Simulation summary

At the HSE06 at r2SCAN's lattice level, a nitrogen vacancy defect neighboring hydrogen at an interstitial site (Vac_N–H_i) in AlN (charge -1, C1 but nearly Cs symmetry, local vibrational mode: the 3rd highest of 3) shows a harmonic vibrational wavenumber of 1138 cm^-1.
At the transition-state theory on r2SCAN+rVV10 level, the reaction Si-O + NH3 → Si-NH2 + H-O of one molecule with one Si-O bond in a-Hf2Si2O5N2 (at one 1.61 Å bond picked for a low product, with the attacked Si bonded to 3 O and 1 N, and the leaving O to 1 Si and 1 Hf at an angle of 97° to the bond) (remark: not checked against measurements; a learned potential made the glass; other bonds change too; the search is unsure in glasses with a metal; the highest of 2 saddles; no tunnelling or back reaction) shows a common logarithm of the rate per bond in s⁻¹ at sorption equilibrium with 1 bar of gas at 400 °C of -3.6 and a common logarithm of the rate per bond in s⁻¹ at sorption equilibrium with 1 bar of gas at 900 °C of 0.1.
According to r2SCAN on r2SCAN+rVV10 geometries, the reaction As-Se + HCl → As-Cl + H-Se of one molecule with one As-Se bond in a-As2Se3 (lowest found in a search over such bonds) (remark: the same calculation in r2SCAN+rVV10 missed its lab check on reaction energies; a learned potential made the glass) has an energy of the product minus that of the free molecule plus the empty glass of 0.03 eV.
At the G0W0@ωB97X-D3(BJ)//ωB97X-D3(BJ) level, gaseous IrCp(py) (name: (cyclopentadienyl)(pyridine)iridium) (remark: not checked against measurements) shows an ionisation energy of occupied level 19, counted from the highest, degenerate levels grouped of 20.0 eV, an ionisation energy of occupied level 20, counted from the highest, degenerate levels grouped of 23.0 eV, an ionisation energy of occupied level 21, counted from the highest, degenerate levels grouped of 25.1 eV, an ionisation energy of occupied level 22, counted from the highest, degenerate levels grouped of 27.4 eV and an ionisation energy of occupied level 23, counted from the highest, degenerate levels grouped of 28.2 eV.
According to PBEsol + non-self-consistent spin-orbit coupling on rescaled r2SCAN geometries, a free-standing 0.77 nm diameter [111] nanowire of cubic Nb3Al (Pm-3n) (24 atoms per repeat, as Al6Nb18) (remark: functionals differ widely on its moments) has a Fermi-level DOS per atom of 1.32 states/(eV atom).
According to DFT (r2SCAN), an O atom (bonded to 2 In, 1 Ga and 1 Zn; 2.96 Å from the defect) at an O vacancy holding one H (charge +1; as H on metal; the missing O was bonded to 2 In and 1 Ga; nearest metals Ga at 2.0 Å, In at 2.3 Å, In at 2.7 Å, Zn at 3.7 Å and Ga at 3.8 Å) in amorphous In-Ga-Zn oxide (In:Ga:Zn = 10:1:1) (remark: such values missed their lab check; a learned potential made the glass) has a ¹⁷O NMR quadrupolar coupling parameter C_Q of 1.45 MHz and an electric field gradient asymmetry parameter of 0.79.
According to ωB97X-D3(BJ), the gas-phase silylation ScCp2Cl + Si2H6 → Sc(SiH3)Cp2 + SiH3Cl has a Sc–Cl interatomic distance for the bond that reacts in the first reactant of 2.37 angstrom, a Mayer bond order of the first reactant's reacting scandium–chlorine bond of 1.00, a first reactant's Hirshfeld charge on scandium of 0.44 e, a reacting Si–Si bond distance in reactant 2 of 2.33 angstrom, a MBO of the reacting Si–Si bond in reactant 2 of 0.95 and a Hirshfeld charge of the reacting Si atom in the second reactant of 0.2 e.
According to PBEsol on HSE06 geometries, In on Sn's site next to In on Sn's site in rutile SnO2 (P42/mnm) (charge -1, spin 1/2, about Cs symmetry, nucleus: Sn with 6 O at 2.03 to 2.07 Å, 4.68 Å from the atom with the most spin) has a N↑ − N↓ in the atom's Voronoi cell of -0.001 electrons.